Simulation summary

* FeO6Sb2 (P312): r²SCAN net magnetization 0.5 μ_B/atom
* SrNiPdSi (P63mc): r²SCAN enthalpy of formation -0.6 eV/atom